DFT results

At the r²SCAN + T-matrix and Boltzmann transport level, a Nb atom occupying a Si lattice site (Nb_Si) in β-silicon carbide (charge +1, no free-carrier scattering, 1e20 defects/cm³) (remark: this method missed its lab check on dopants that give free carriers; the defect's scattering is probably a little low) shows a ⟨τ_ph-def⁻¹⟩ at 2 THz (IFC perturbation only) of 0.19 ns⁻¹, a ⟨τ_ph-def⁻¹⟩ at 3 THz (IFC perturbation only) of 0.98 ns⁻¹, a ⟨τ_ph-def⁻¹⟩ at 4 THz (IFC perturbation only) of 3.3 ns⁻¹, a ⟨τ_ph-def⁻¹⟩ at 6 THz (IFC perturbation only) of 22 ns⁻¹, a ⟨τ_ph-def⁻¹⟩ at 8 THz (IFC perturbation only) of 90 ns⁻¹ and a ⟨τ_ph-def⁻¹⟩ at 12 THz (IFC perturbation only) of 32 ns⁻¹.